Computed values

At the r2SCAN on HSE06 geometries level, Al on B's site next to N on B's site in h-BN (space group P63/mmc) (at the measured lattice, charge +1, spin 1/2, about C1 symmetry, nucleus: B with 3 N at 1.43 to 1.48 Å, 2.47 Å from the atom with the most spin) (remark: in a test radical the isotropic part was over 25% off the all-electron value) shows an isotropic ¹¹B hyperfine coupling a of -3.81 MHz and an axial ¹¹B hyperfine coupling b (A∥ = a + 2b) of 0.76 MHz.